HSE06 gives Ag$_2$HgSiS$_4$ [#31] (-4.5% biaxial strain in the (001) plane) a calculated bandgap energy of 1.66 eV.
r²SCAN predicts that gamma-Nb$_5$Si$_3$ has a calculated bandgap energy of 0.00 eV. As measured, Nb5Si3 (I4/mcm) has a band gap of 0 eV (metallic, no gap).